Q: What does LAK on r²SCAN geometries give for an O atom (bonded to 1 In, 2 Ga and 1 Zn; 3.04 Å from the defect) at interstitial H (charge -1; as a hydroxyl; nearest metals Zn at 2.5 Å, Zn at 2.6 Å, In at 2.6 Å, In at 2.8 Å and Ga at 2.9 Å) in non-crystalline InGaZnO4 (remark: such values missed their lab check; a learned potential made the glass; metals trap two of the electrons, and in HSE06 such forms are almost never as stable as charge +1; includes a lasting rearrangement of the glass)?
A: The nuclear quadrupole coupling constant C_Q of ¹⁷O is 2.76 MHz.